Simulation summary

rhombohedral AlGa5P2As4 (R3, rhombohedral) by rSCAN (remark: doubtful: it includes the strain energy of another functional's geometry) -> formation energy from the elements -0.50 eV atom⁻¹